Computed values

r2SCAN+rVV10 gives the reaction Ca-O + H2 → Ca-H + H-O of one molecule with one Ca-O bond in amorphous CaMgSi2O6 (at one 2.45 Å bond picked for a low product, with the attacked Ca bonded to 5 O, and the leaving O to 1 Si, 1 Mg and 1 Ca at angles of 98° and 137° to the bond, with the molecule beside it, before it reacts) (remark: a learned potential made the glass; other bonds change too) a Bader charge of the attacked Ca of 1.65 e, a Bader charge of the leaving O of -1.62 e, a Bader charge of the molecule's attacking H of -0.06 e and a Bader charge of the transferred H of 0.04 e.